We ran harmonic transition-state theory on rev-vdW-DF2 on the surface reaction CH2CHCHCH2O* + O* ⟶ CH2CHCHCHO* + OH* on the Ir(211) slab (remark: this method missed its lab check on barriers) and found that its 200 °C forward rate constant per site at unit coverages, log10(k/s⁻¹) is -9.6, its 300 °C forward rate constant per site at unit coverages, log10(k/s⁻¹) is -5.7, its 400 °C forward rate constant per site at unit coverages, log10(k/s⁻¹) is -2.9 and its log10 kb (s⁻¹ per site, unit coverages) at 300 °C is -9.6.